When In2Ag4MgBa [R-3m, No. 166] is calculated with r2SCAN meta-GGA, the formation energy per atom is -0.22 eV/atom.

When Ru5V2Si [Pbam, No. 55] is calculated with r2SCAN meta-GGA, the reflectivity for light of wavelength 450 nm is 66 %, the reflectivity for light of wavelength 550 nm is 65 %, the reflectivity for light of wavelength 633 nm is 65 % and the reflectivity for light of wavelength 650 nm is 65 %.

When Co2Ca3Si4O14 [C2/c, No. 15] is calculated with r²SCAN+U, the Nv at 300 K is 3.8e+20 per cm³, the valence-band separation Ev1 − Ev2 within the VBM spin channel is 0.02 eV and the absolute VBM↑–VBM↓ separation is 0.32 eV.

We ran r2SCAN meta-GGA on Ti3ZrMgS8 [R-3m, No. 166] and found that its stiffness coefficient c11 is 136 GPa, its stiffness coefficient c12 is 26.5 GPa, its stiffness coefficient c13 is 25.6 GPa, its stiffness coefficient c33 is 67.6 GPa, its stiffness coefficient c44 is 25.0 GPa and its stiffness coefficient c14 is -6.6 GPa.